crystal, theory, remark, valence offset (film less substrate) [eV], conduction offset (film less substrate) [eV]
"film of Y2GeO5 (10-1) on P (010), coincidence cell 2", r2SCAN+rVV10 with HSE06 band edges, -, -2.56, 2.91
"P41212 TeO2(100) on P63/mmc MoSe2(0001), fit 2", r2SCAN+rVV10 with HSE06 band edges, -, -0.983, 1.74
film of Bi2OS2 (001) on LaCuOSe (102), r2SCAN+rVV10 with HSE06 band edges, -, -0.678, -2.36
film of Ga2AsP (100) [zincblende (110)] on CaS (100), r2SCAN+rVV10 with HSE06 band edges, -, 1.10, -0.539
film of GaAs (110) on WSe2 (0001), r2SCAN+rVV10 with HSE06 band edges, -, -0.0676, -0.177
film of BaO (100) on cubic LaAlO3 (100), r2SCAN+rVV10 with HSE06 band edges, -, 0.725, -0.917
"film of c-BN (110) on PtO2 (100), coincidence cell 2", r2SCAN+rVV10 with HSE06 band edges, -, -0.282, 3.40
"film of MgMoN2 (0001) on OsP2 (010), coincidence cell 2", r2SCAN+rVV10 with HSE06 band edges, -, 0.954, 0.856
film of GeSe (100) on MnF2 (110), r2SCAN+rVV10 with HSE06 band edges, -, 2.29, -1.20
"film of OsAl2 (110) on GaAs (111)A, coincidence cell 2", r2SCAN+rVV10 with HSE06 band edges, -, 0.269, -0.00316
P42/nmc HfO2(100) on F-43m ScAuSn(110), r2SCAN+rVV10 with HSE06 band edges, -, -4.15, 2.00
film of RbErO2 (10-14) on TiO2 (101) [I41/amd], r2SCAN+rVV10 with HSE06 band edges, 4f levels left out, 1.72, 3.22